Calculated properties

Task: estimate the LAK on r²SCAN geometries result for an O atom (bonded to 1 In and 3 Zn; 2.84 Å from the defect) at interstitial H (charge -1; as a hydroxyl; nearest metals Ga at 2.4 Å, Zn at 2.5 Å, Zn at 2.6 Å, In at 2.7 Å and In at 2.8 Å) in InGaZnO₄ quenched into the amorphous state at 3 K ps⁻¹ (remark: such values missed their lab check; a learned potential made the glass; metals trap two of the electrons, and in HSE06 such forms are almost never as stable as charge +1; includes a lasting rearrangement of the glass).
Answer: quadrupole coupling C_Q of ¹⁷O 1.04 MHz

Q: What does RPBE on rescaled rev-vdW-DF2 geometries give for Ta in place of one Mo atom 4.1 Å below the Si-terminated Mo3Si(110) surface (remark: the same calculation in rev-vdW-DF2 missed its lab check on pure metals)?
A: The substitution energy (Ta taken from solid Ta, Mo returned to solid Mo) is -0.15 eV.

Q: What does PBE0-D3(BJ)//ωB97X-D3(BJ) give for the reaction VO₂(OH)(g) → VO(OH)(g) + O(g) (remark: not checked against measurements)?
A: The bond dissociation energy at 0 K is 5.35 eV.

Task: estimate the r2SCAN result for an In atom (neighbours O at 2.11, 2.12, 2.14 and 2.19 Å; nearest metal Zn at 3.08 Å; 1.71 Å from the defect) with the most spin in its sphere at an O vacancy (charge +1; the missing O was bonded to 4 In; nearest metals In at 1.7 Å, In at 2.2 Å, In at 2.3 Å, In at 2.4 Å and Zn at 3.7 Å) in amorphous InGaZnO_x (In/Ga/Zn molar ratio 5/1/6) (remark: not checked against measurements; a learned potential made the glass; it may ionize in a larger cell; this method's Ga and In couplings were 30 to 70% too small in two measured radicals; the isotropic part lacks core polarization; this form is never the stable one in HSE06).
Answer: isotropic ¹¹⁵In hyperfine coupling 2165 MHz, principal ¹¹⁵In hyperfine value (smallest in size) 2123 MHz, principal ¹¹⁵In hyperfine value (middle in size) 2127 MHz and principal ¹¹⁵In hyperfine value (largest in size) 2245 MHz